Simulation summary

Q: What does DFT-HSE06 give for Au4 Bi1 In2 Sb1 (space group F222, orthorhombic)?
A: The theoretical band gap is 0.00 eV.

Q: What does DFT-r2SCAN give for Ca4 O8 Si1 Ti1 (space group Cmmm, orthorhombic) (remark: doubtful)?
A: The hole mass (harmonic mean over directions) is 1.394 m_e.

Q: What does DFT (LDA) give for Al2 Co2 Ni1 Ru1 (space group P3m1, trigonal) (remark: doubtful)?
A: The shear modulus (Hill average) is 98.95 GPa, the Young's modulus (Hill average) is 259.2 GPa, the elastic constant C11 is 412.0 GPa, the elastic constant C12 is 159.2 GPa, the elastic constant C13 is 113.0 GPa and the elastic constant C33 is 449.8 GPa.

Task: estimate the EAM (force field) result for Fe1 Ni4 Pd4 (space group I4/mmm, tetragonal).
Answer: volume 12.9 Å³/atom